[HSE06] hexagonal rubidium iron oxide (RbFe3O6) in P63/m: HSE06 band gap = 2.15 eV
[HSE06] LiFe5O8 in F-43m: HSE06 band gap = 2.44 eV; vs observed: Li0.5Fe2.5O4 (alloy, spinel): optical gap 2.4 eV (absorption edge, (111) epitaxial film on Al2O3 (0001))
[HSE06] hexagonal strontium iodide (Sr2I3) in P63mc: HSE06 band gap = 1.14 eV
[HSE06] orthorhombic thallium copper cobalt chloride (Tl2CuCoCl6) in Cmc21: HSE06 band gap = 1.43 eV